DFT results

r2SCAN predicts that orthorhombic B12HfNb8 (Immm) has a calculated band gap of 0.00 eV.

r2SCAN predicts that monoclinic Eu2NpO6Sr (C2/m) has an elastic constant (C11) of 145 GPa, an elastic constant (C12) of 44.0 GPa, an elastic constant (C13) of 68.8 GPa, an elastic constant (C22) of 161 GPa, an elastic constant (C23) of 91.4 GPa and an elastic constant (C33) of 201 GPa.

r2SCAN gives cubic CdCoTb4 (F-43m) an energy of formation of -0.22 eV per atom.

HSE06 predicts that C16H12Br2CuN8 (P-1) has a sizes of the largest moments within atomic spheres (Cu) of 0.63 μB.

r2SCAN+rVV10 gives orthorhombic La2Se4Sr (Pnma) an electron density of states mass of 0.67 m_e, an effective density of conduction states at 300 K of 1.4e+19 per cm³, a distance to the next conduction band of 0.21 eV, a hole mass of 1.1 m_e, a hole density of states mass of 1.2 m_e and an effective density of valence states at 300 K of 3.4e+19 per cm³.

r2SCAN predicts that tetragonal Mg4S5Y (I4/mmm) has a field gradient Vzz (Y) of 6.28 ×10²¹ V/m² and a field gradient's asymmetry (Y) of 0.00.

r2SCAN gives NiRhIr6 (P4/mmm) a mean Bader charge (Ni) of 0.42 e, a mean Bader charge (Rh) of 0.19 e and a mean Bader charge (Ir) of -0.10 e.

r2SCAN gives La2Ni3Ga2 (Cmcm) a unscreened plasma energy of free electrons of 3.02 eV, a least unscreened plasma energy over polarisations of 2.81 eV, a lowest plasmon of 13.34 eV, a plasmonic quality −ε1/ε2 at 633 nm of 0.08, a sunlight absorbed by an opaque piece of 40 % and a daylight through a 10 nm film of 22 %.

r2SCAN predicts that La2Au2Al (C2/m) has a bulk modulus of 71 GPa.

r2SCAN+rVV10 gives monoclinic GeKS3Y (P2_1/m) a hole mass (along b) of 0.39 m_e, a hole mass (at 3° from [101]) of 2.3 m_e and a hole mass (at 13° from [10−1]) of 26 m_e.

r2SCAN predicts that rhombohedral Mg2Pt3Sc2 (R-3m) has a volume of 18.5 Å³ per atom.

r2SCAN predicts that monoclinic Ca2PaS6Sc (P2_1/c) has an energy above hull of 11 meV/atom, a cohesive energy of 5.37 eV/atom, a density of 3.91 g/cm³ and a formation energy with spin-orbit coupling of -2.149 eV/atom.